Calculated properties

Sr4Mg3F14 (space group P-62m)
functional: DFT (r2SCAN)
wavenumber of the most intense infrared band: 216 cm^-1
intensity of the strongest IR band: 831 km/mol
ΣI_IR: 5036 km/mol
maximum polar-mode LO frequency ωLO: 580 cm^-1